DFT results

NaCl-type LiH / PBEsol / average electron effective mass 0.27 m0
MgZnSi<sub>2</sub>P<sub>3</sub>N [P1, triclinic] / r2SCAN / average electron effective mass 0.31 m0
phase III Na<sub>2</sub>SO<sub>4</sub> / PBE / average electron effective mass 0.53 m0
Sb2S3 [R-3m], sheet, 1 layer / PBE+D3(BJ) / average electron effective mass 0.16 m0
ordered ScTa<sub>0.5</sub>Nb<sub>0.5</sub>N<sub>2</sub>O [Amm2, orthorhombic] / PBE (remark: doubtful) / average electron effective mass 0.43 m0
HfSnSi<sub>2</sub>O<sub>8</sub> [I-4m2, tetragonal] / LAK / average electron effective mass 0.45 m0
ordered AlP<sub>0.25</sub>As<sub>0.75</sub> [Pmm2, orthorhombic] / PBEsol / average electron effective mass 0.30 m0
Sb<sub>4</sub>Ga<sub>2</sub>Se<sub>6</sub>Te<sub>3</sub> [Cm, monoclinic], ultrathin sheet, 2 layers / PBE+D3(BJ) (remark: doubtful: the gap is so narrow that the bands may be inverted) / average electron effective mass 0.37 m0
Ga8Al2AsP3Sb6 [P1] / PBE (remark: doubtful: the gap is so narrow that the bands may be inverted) / average electron effective mass 0.03 m0
InTe [R3m, rhombohedral], ultrathin sheet, 3 layers / PBE+D3(BJ) (remark: doubtful) / average electron effective mass 0.11 m0
LiGaO<sub>2</sub> [P4<sub>1</sub>2<sub>1</sub>2, tetragonal] / r2SCAN / average electron effective mass 0.41 m0
ZnZrO<sub>3</sub> [R3c, rhombohedral] / LDA / average electron effective mass 0.50 m0
Cu3VSeS3 [R3m] / LDA / average electron effective mass 1.52 m0
K2AgBi [Cmcm] / revTPSS / average electron effective mass 0.17 m0
PbBr2 [Pnma], sheet, 3 layers / rev-vdW-DF2 / average electron effective mass 0.31 m0
ordered ZnGe<sub>0.5</sub>Sn<sub>0.25</sub>Si<sub>0.25</sub>N<sub>2</sub> [P1, triclinic] / PBE / average electron effective mass 0.18 m0